Computed values

We ran DD-r²SCAN on the complex formed by the hydrogen interstitial and substitutional carbon on the oxygen site (H$_{i}$–C$_{O}$) in β-gallium(III) oxide [C2/m] (on O bonded to 3 Ga at 1.91 Å on average, magnetization 1 μB per cell at charge 0 and 0 μB per cell at charge -1) (remark: one charge is never the lowest (negative U); the host also self-traps holes; from an extrapolated curve; such barriers missed their lab check, and real ones can be far lower) and found that its classical hole trapping barrier from configuration-coordinate potential energy curves, defect charge -1 before capture is 1.08 eV.
We ran r2SCAN meta-GGA on substitutional manganese on the tin site (Mn$_{Sn}$) in rutile tin dioxide (N↑ − N↓ equivalent to 3 μB at q = 0 and 4 μB at q = -1) (remark: one charge would lose its carrier to a band; such barriers missed their lab check, and real ones can be far lower) and found that its classical electron capture barrier at charge 0 from the configuration coordinate diagram is 0.46 eV and its classical hole trapping barrier from configuration-coordinate potential energy curves, defect charge -1 before capture is 0.41 eV.
We ran r2SCAN meta-GGA on the complex formed by the potassium interstitial and substitutional carbon on the oxygen site (K$_{i}$–C$_{O}$) in low quartz (silica) (N↑ − N↓ equivalent to 1 μB at q = 0 and 0 μB at q = -1) (remark: from an extrapolated curve; such barriers missed their lab check, and real ones can be far lower) and found that its classical hole trapping barrier from configuration-coordinate potential energy curves, defect charge -1 before capture is 1.34 eV.
When interstitial F next to interstitial H in wurtzite GaN [P63mc] (net spin 0 μB at charge +2 and 1 μB at charge +1) is calculated with HISS (remark: the same atoms are lower as another defect; a lower electronic state was found; it has rearranged away from the named sites; one vibration describes it poorly; the carrier changes its orbital on the way; such barriers missed their lab check, and real ones can be far lower), the classical hole trapping barrier from configuration-coordinate potential energy curves, defect charge +1 before capture is 0.68 eV.
We ran HISS on the complex formed by substitutional sulfur on the carbon site and substitutional germanium on the silicon site (S$_{C}$–Ge$_{Si}$) in 4H-silicon carbide (on the hexagonal C and hexagonal Si sites, net moment 0 μB at charge +2 and 1 μB at charge +1) (remark: the pair isn't bound at some charges; from an extrapolated curve; such barriers missed their lab check, and real ones can be far lower) and found that its classical electron capture barrier at charge +2 from the configuration coordinate diagram is 0.01 eV, its Marcus barrier height for electron trapping at the defect with charge +2 is 0.00 eV and its Marcus barrier for valence-band hole capture by the +1 charge state is 2.09 eV.
We ran r2SCAN meta-GGA on Zn on Ti's site in anatase TiO2 [I41/amd] (net spin 1 μB at charge -1 and 0 μB at charge -2) (remark: one charge is never the lowest (negative U); the host also self-traps holes; from an extrapolated curve; such barriers missed their lab check, and real ones can be far lower) and found that its classical hole trapping barrier from configuration-coordinate potential energy curves, defect charge -2 before capture is 0.12 eV and its Marcus barrier for valence-band hole capture by the -2 charge state is 0.14 eV.
When the complex formed by an oxygen vacancy and substitutional aluminum on the hafnium site (V$_{O}$–Al$_{Hf}$) in monoclinic hafnia [P2$_{1}$/c] (oxygen site having 3 hafnium neighbours, mean distance 2.08 Å, excess of spin-up over spin-down worth 1 μB at charge +2 and 0 μB at charge +1, charge +1 relaxed to a metastable form) is calculated with HSE06 hybrid DFT (remark: the host also self-traps holes; such barriers missed their lab check, and real ones can be far lower), the classical hole trapping barrier from configuration-coordinate potential energy curves, defect charge +1 before capture is 0.14 eV.
We ran DD-r²SCAN on the complex formed by substitutional phosphorus on the silicon site and substitutional germanium on the silicon site (P$_{Si}$–Ge$_{Si}$) in β-silicon nitride (total spin moment of 1 μB in the 0 charge state and 0 μB in the -1 charge state, with a metastable structure in the 0 charge state) (remark: one charge is never the lowest (negative U); it has rearranged away from the named sites; one vibration describes it poorly; such barriers missed their lab check, and real ones can be far lower) and found that its classical electron capture barrier at charge 0 from the configuration coordinate diagram is 0.06 eV, its Marcus barrier height for electron trapping at the defect with charge 0 is 0.07 eV and its Marcus barrier for valence-band hole capture by the -1 charge state is 0.07 eV.
We ran DD-r²SCAN on the complex formed by an oxygen vacancy and substitutional silicon on the hafnium site (V$_{O}$–Si$_{Hf}$) in ordered Hf$_{0.5}$Zr$_{0.5}$O$_{2}$ [Pc] (at an O site coordinated by 2 Hf and 1 Zr (mean distance 2.11 Å), magnetic moment 1 μB in charge state +1 and 0 μB in charge state 0, metastable configuration in charge state +1) (remark: it has rearranged away from the named sites; one charge is never the lowest (negative U); the host also self-traps holes; such barriers missed their lab check, and real ones can be far lower) and found that its classical hole trapping barrier from configuration-coordinate potential energy curves, defect charge 0 before capture is 0.72 eV and its Marcus barrier for valence-band hole capture by the 0 charge state is 0.49 eV.
When substitutional molybdenum on the germanium site (Mo$_{Ge}$) in argutite (germania) (N↑ − N↓ equivalent to 2 μB at q = 0 and 3 μB at q = -1) is calculated with HISS (remark: such barriers missed their lab check, and real ones can be far lower), the classical electron capture barrier at charge 0 from the configuration coordinate diagram is 0.00 eV and the Marcus barrier height for electron trapping at the defect with charge 0 is 0.00 eV.
When As on Al's site in α-Al2O3 [R-3c] (net spin 1 μB at charge +1 and 0 μB at charge 0) is calculated with HSE06 hybrid DFT (remark: one charge is never the lowest (negative U); such barriers missed their lab check, and real ones can be far lower), the classical electron capture barrier at charge +1 from the configuration coordinate diagram is 1.33 eV, the Marcus barrier height for electron trapping at the defect with charge +1 is 1.66 eV, the classical hole trapping barrier from configuration-coordinate potential energy curves, defect charge 0 before capture is 0.98 eV and the Marcus barrier for valence-band hole capture by the 0 charge state is 0.62 eV.
We ran HISS on the complex formed by a substitutional sulfur atom and a substitutional aluminum atom (S$_{Ge}$–Al$_{Ge}$) in diamond-cubic germanium (N↑ − N↓ equivalent to 0 μB at q = +1 and 1 μB at q = 0) (remark: from an extrapolated curve; such barriers missed their lab check, and real ones can be far lower) and found that its classical electron capture barrier at charge +1 from the configuration coordinate diagram is 0.38 eV.